Simulation summary

GGA-PBEsol gives orthorhombic Ge7C in Amm2, #38 (+1.6% biaxial strain in the (001) plane) a lowest optical phonon at the zone centre (negative if imaginary) of 51.93 cm⁻¹. r²SCAN gives tetragonal Na2Bi2O2SSe in P4mm, #99 (+0.75% uniaxial strain along [001]) a lowest optical phonon at the zone centre (negative if imaginary) of -40.19 cm⁻¹, a mean electronic relative permittivity of 7.193 and a long-wavelength refractive index (mean over directions) of 2.682.